First-principles data

According to r²SCAN, SrCaPt2Ga2 (space group P-3m1, no. 164) has an ε2^inter(0.5 eV) of 49, an ε2^inter(0.75 eV) of 23, an ε2^inter(1 eV) of 12, an ε2^inter(1.25 eV) of 7.3, an ε2^inter(1.5 eV) of 13 and an ε2^inter(2 eV) of 12.
At the r²SCAN level, Sr2IrCuC (space group P4/mmm, no. 123) (remark: metallic, and in good metals electrons carry most of the heat) shows a Pugh's ratio B/G of 1.97, a P-wave velocity VP of 4.27 km/s, a transverse sound velocity of 2.35 km/s, an average speed of sound of 2.62 km/s, a θ_Debye of 275 K and a minimum lattice thermal conductivity κ_min of 0.62 W m-1 K-1.